ZnV₃(P₂O₇)₂ (P2₁/c); r²SCAN+U shifted to the HSE06 gap; calculated onset above band gap: 0.63 eV; onset of direct absorption at 10 per μm: 5.13 eV; direct absorption at 589 nm: 0.00 per μm; efficiency of an ideal solar cell 0.5 μm thick by direct absorption: 3.0 %
Na₂ErSbTe₄ (P2/m); r²SCAN+rVV10 shifted to the HSE06 gap (remark: 4f levels left out); calculated onset above band gap: 0.45 eV; onset of direct absorption at 10 per μm: 2.17 eV; direct absorption at 589 nm: 6.1 per μm; efficiency of an ideal solar cell 0.5 μm thick by direct absorption: 19.3 %
Ba₆N₃Br₂Cl (P-3m1); r²SCAN+rVV10 shifted to the HSE06 gap; calculated onset above band gap: 0.48 eV; onset of direct absorption at 10 per μm: 2.97 eV; direct absorption at 589 nm: 0.19 per μm; efficiency of an ideal solar cell 0.5 μm thick by direct absorption: 13.3 %
TlBr₂ (I4₁/a); r²SCAN+rVV10 shifted to the HSE06 gap; calculated onset above band gap: 0.14 eV; onset of direct absorption at 10 per μm: 2.68 eV; direct absorption at 589 nm: 0.00 per μm; efficiency of an ideal solar cell 0.5 μm thick by direct absorption: 11.2 %